First-principles data

Within r2SCAN+rVV10, anatase-phase TiO2 in which 3 V and 1 Li replace Ti atoms in a cell of 16 formula units (most stable configuration found, fully relaxed cell, P1 symmetry) (remark: not checked against measurements) is found to have a proportion of the valence band edge derived from oxygen states of 0.98, a CBM V fraction of 0.51, a CBM Ti fraction of 0.34 and a CBM O fraction of 0.15.
Within r2SCAN+rVV10, an anatase TiO2 supercell of 16 formula units with 1 Pb and 2 Ta substituting for Ti (most stable configuration found, fully relaxed cell, P1 symmetry) (remark: not checked against measurements) is found to have a proportion of the valence band edge derived from oxygen states of 0.64, a proportion of the valence band edge derived from lead states of 0.26, a proportion of the valence band edge derived from titanium states of 0.08 and a CBM Ti fraction of 0.94.